Simulation summary

[r²SCAN] Al2VZn (space group P4/mmm, no. 123): nearest neighbours (V–Al) = 2.71 Å, nearest neighbours (Zn–Al) = 2.71 Å
[r²SCAN] CsMg3ZnP3 (space group Pmm2): nearest neighbours (Zn–P) = 2.41 Å, nearest neighbours (Mg–P) = 2.50 Å, nearest neighbours (Cs–P) = 3.85 Å
[r2SCAN+rVV10] C4H14Cl2N2O6Zn (space group C2/c, no. 15): nearest neighbours (H–O) = 0.98 Å, nearest neighbours (N–H) = 1.03 Å, nearest neighbours (H–C) = 1.09 Å, nearest neighbours (C–O) = 1.25 Å, nearest neighbours (Zn–O) = 1.97 Å, nearest neighbours (Zn–Cl) = 2.23 Å
[r²SCAN] AgGa5Zn (space group C2/c, no. 15): nearest neighbours (Ag–Ga) = 2.62 Å, nearest neighbours (Ga–Ga) = 2.63 Å, nearest neighbours (Zn–Ga) = 2.65 Å